Computed values

crystal; space group; functional; remark; formation energy [eV/atom]
C2Hf2In2Ti3V; Fmmm; PBEsol; -; -0.51
CoCu2In; P4/mmm; PBEsol; -; 0.09
SnPbGe4; Imm2; HSE06; -; 0.14
BiLaO6Ti; P312; HSE06; -; -2.38
AlGaInSb3; C222_1; PBEsol; -; -0.10
GaN2SnZr4; P-6m2; rev-vdW-DF2; doubtful: it includes the strain energy of another functional's geometry; -1.27
Ti4CuInC2; P-6m2; MS-B86bl; -; -0.58
ordered Ga0.875Al0.125Te; P3m1; rVV10; -; -0.34
Hf5ZrRh4Cu2; I4/mmm; PET-MAD-S 1.6 (machine-learned potential); -; -0.61
MgSc2SiO6; I4/m; MACE-MPA-0 (machine-learned potential); -; -3.04
Ti2PtAu; P4/mmm; MS-PBEl; -; -0.71
ordered Ba0.5Ca0.5Te; P4/mmm; PBEsol+D3; -; -1.73